Computed values

Crystal	Space group	Functional	Result
Ga₃Pd₂Sc₂	#12	r2SCAN	CIE L* 77; CIELAB a* 2; b* value 5; metric chroma C*ab 6
CsGaO₂	#64	r²SCAN shifted to the HSE06 gap	zero-frequency electronic refractive index 1.73; electronic dielectric constant 2.98; 589 nm refractive index 1.75; Δn(λ → ∞) 0.007; birefringence at 589 nm 0.008; Abbe number Vd 43
Mg₁₁RhSr	#12	r2SCAN	CIE L* 88; CIELAB a* 1; b* value -1; metric chroma C*ab 1
Cl₄LiPt	#15	HSE06	calculated energy band gap 2.0 eV
Al₆La₂NiSi₄	#166	r2SCAN	K0 86 GPa
C5H5BF4KNO	Pbcm	r²SCAN+rVV10	E above hull 268 meV per atom; E_coh per atom 4.92 eV/atom; volumetric mass density 1.84 g/cc
F₈Na₂Sn₃	#1	r2SCAN	average Bader volume of Na 8.7 Å^3; average Bader volume of Sn 25.7 Å^3; average Bader volume of F 16.4 Å^3
Mn₃Se₆Ti	#146	r2SCAN	plasma energy ħω_p 1.64 eV; rms band velocity at the Fermi level 2.51 ×10⁵ m/s; resistivity–mean free path product (ρλ) 49.3 ×10⁻¹⁶ Ω m²; plasma frequency along the direction where it is lowest 1.54 eV; max. plasma freq. 1.82 eV; ρλ product along the best axis 41.3 ×10⁻¹⁶ Ω m²